Heusler GaCo2Fe, Al_Ga defect, on 1 of 8 sublattice sites / DFT-r2SCAN / unit-cell edge length a 5.670 Å / mean dopant–neighbour distance over the 8 closest atoms 2.451 Å / volume change per atom -0.073 %
MnCoS3(1 0 0) (space group P21/m), 17.0-Å-thick slab / DFT-PBEsol / average nearest-neighbor distance ⟨d_NN⟩ 2.213 Å / distance between the top and bottom atomic planes of the slab 16.39 Å / shortest interatomic contact 2.150 Å